Computed values

rev-vdW-DF2 predicts that the band of the Si-Cl stretch of Cl bonded to Si (mixed with the motion of the slab's own bonds; one mode per cell) at the reacting site before the step Cl* + H* → HCl(g) (with one atom from each of two neighbouring top atoms that aren't dimerised (SiH-Cl and GeH-H); each site atom also has an outer H) on otherwise hydrogen-saturated 2×1 silicon (001) surface (supercell cross-section 2.4 nm²) has a ν̃_harm of 508 1/cm.
rev-vdW-DF2 predicts that the band of the bend of OH bonded to Hf and Si (one mode per cell) at the reacting site before the step O-HfCl3* + H2S → O-HfCl2(SH)* + HCl (earlier: HfCl4 binds at O-H and loses Cl as HCl) on α-cristobalite SiO2(101) with 4.9 single silanols per nm² (1.6 nm² cell) (remark: such values missed their lab check in r2SCAN+rVV10) has a ν̃_harm of 1118 1/cm.